Computed values

According to harmonic transition-state theory on r²SCAN+rVV10//rev-vdW-DF2, the reaction Rh(C2H4)2(acac)* → Rh(C2H4)(acac)* + C2H4* on Rh(111) precovered with 23.5 B per nm² (1.57 nm² cell, acac: acetylacetonate) (remark: the same calculation in rev-vdW-DF2 missed its lab check on clean surfaces' barriers; an adsorbed state may be short-lived; the layer has a lower arrangement that the search missed; the surface itself rearranges; the search may have missed a lower arrangement of the layer; the slab's lower magnetic state isn't used; may be too fast, as any rise to the separated fragments isn't counted) has a log10 of the rate constant of the forward reaction in s⁻¹ at 200 °C of 9.7, a log10 of the rate constant of the forward reaction in s⁻¹ at 300 °C of 10.3 and a log10 of the rate constant of the forward reaction in s⁻¹ at 400 °C of 10.7. According to DFT (r2SCAN), a Si dangling bond (backed by two C and one N) with added NH2 near the interface of nitrided SiO2 on 4H-SiC(11-20) (0.7 Å into the 4H-SiC from interface 2) (remark: one site in one model; the site was built around H, so may be tight; a lower structure may be missing; its depth differs with its charge; not checked against measurements) has a binding energy (positive if bound) relative to a free NH2 radical, charge 0 before and after of 4.28 eV, a binding energy (positive if bound) relative to a free NH2 radical (Fermi level at the VBM of 4H-SiC) of 3.35 eV, a binding energy (positive if bound) relative to a free NH2 radical (Fermi level at mid-gap of 4H-SiC) of 4.28 eV and a binding energy (positive if bound) relative to a free NH2 radical (Fermi level at the CBM of 4H-SiC) of 4.05 eV. According to rev-vdW-DF2, Si2Cl6(ads) → SiCl2SiCl3(ads) + Cl(ads) on Si-terminated Mo3Si(110) at an Cl precoverage of 7.4 nm⁻² (1.35 nm² cell) (remark: this method missed its lab check on clean surfaces' barriers; the barrier may be too high, as the path starts above the reactants' lowest state; the layer rearranges into a higher form than its reference, and a lower one may exist) has an activation energy from the adsorbed reactant of 2.15 eV and an apparent activation barrier, referenced to the gas-phase reactant of 1.69 eV. According to hybrid DFT (HSE06), interstitial O near the interface of SiO2 with GaN of either polarity (3.0 Å into the GaN from interface 1, the Ga face, (0001), of GaN against SiO2, bonded to 4 Ga at charge +2, bonded to 3 Ga + 1 N at charge 0, Fermi level at the VBM of GaN, against O2 molecules) (remark: one site in one model; not checked against measurements) has an E_f (q = 0) of 1.49 eV.